DFT results

HSE06 on r2SCAN geometries gives gallium on the arsenic sublattice at the As core of an undissociated 60° perfect dislocation in cubic AsGa (F-43m) (Burgers vector 1/2⟨110⟩, line along ⟨110⟩, glide plane (111), core structure: glide set, with a 5/7 ring and a single period, one defect per 16.0 Å of line) (remark: not checked against measurements) a transition level above the bulk valence band (-1/-2, in the bulk) of 0.73 eV.

DFT-r2SCAN predicts that chromium replacing silicon at the Shockley partial of 30° character in cubic Si (Fd-3m) (Burgers vector 1/6⟨112⟩, line along ⟨110⟩, glide plane (111), core structure: glide set, with its core atoms paired along the line, one defect per 15.4 Å of line) (remark: not checked against measurements) has a transition level above the bulk valence band (0/-1, at the core) of 0.34 eV and a transition level above the bulk valence band (0/-1, in the bulk) of 0.77 eV.